Simulation summary

- 1T-TaTe2 (P-3m1), sheet, 2 layers: HSE06+D3(BJ) electronic DOS in a window of about ±0.2 eV centered on the Fermi energy 0.492 states/eV per atom
- YScAgCu, (110) film, about 10 Å thick, with Lu for the outermost Y: hybrid DFT (HSE06) electronic DOS in a window of about ±0.2 eV centered on the Fermi energy 0.689 states/eV per atom
- IrAl3 (P63/mmc, #194), (0001) facet, 11.6 Å film: rMS-RPBEl electronic DOS in a window of about ±0.2 eV centered on the Fermi energy 0.515 states/eV per atom
- WNi2Cu (P4/mmm, #123), (110) facet, 5.6 Å film: MS0 electronic DOS in a window of about ±0.2 eV centered on the Fermi energy 0.590 states/eV per atom
- GaSb, (100) film, about 14 Å thick, with P for the outermost Sb: vdW-DF-C09 electronic DOS in a window of about ±0.2 eV centered on the Fermi energy 0.400 states/eV per atom
- MoPt2Cu (P4/mmm, #123), (110) facet, 3.9 Å film: SOGGA (remark: doubtful) electronic DOS in a window of about ±0.2 eV centered on the Fermi energy 1.062 states/eV per atom
- Sc2IrCo (Fm-3m, #225), (110) facet, 8.9 Å film: HISS electronic DOS in a window of about ±0.2 eV centered on the Fermi energy 0.367 states/eV per atom, spin polarization around the Fermi energy 19.45 %, maximum local spin moment 1.830 Bohr magnetons
- Zr3AlN (Cmcm, #63): WC electronic DOS in a window of about ±0.2 eV centered on the Fermi energy 0.620 states/eV per atom
- Ta3NbC2N2 (P-6m2, #187), (11-20) facet, 6.0 Å film: DFT (r2SCAN) electronic DOS in a window of about ±0.2 eV centered on the Fermi energy 0.567 states/eV per atom
- Ag5Ga4 (I4/mmm), (100) surface, 9.9 Å film: DFT (r2SCAN) (remark: doubtful) electronic DOS in a window of about ±0.2 eV centered on the Fermi energy 0.275 states/eV per atom
- Zr2In (P63/mmc, #194), (10-10) facet, 8.7 Å film: vdW-DF3-opt1 electronic DOS in a window of about ±0.2 eV centered on the Fermi energy 1.443 states/eV per atom
- Hf2GaC (P63/mmc, #194), (11-20) facet, 8.1 Å film: DFT (r2SCAN) electronic DOS in a window of about ±0.2 eV centered on the Fermi energy 0.648 states/eV per atom